Computed values

Compound & System & Method & Remark & Shortest nonbonded distance from adsorbate Ti to surface H [Å] & Largest change in Ti-Cl bond length on adsorption [Å] \\
\hline
TiCl$_4$ on H-terminated Si$_{0.5}$Ge$_{0.5}$(100)-(2×1), with one H per dimer atom & adsorbed as the whole molecule, 0.82 per square nanometre & r²SCAN+rVV10 & one random arrangement of the alloy & 2.88 & 0.013 \\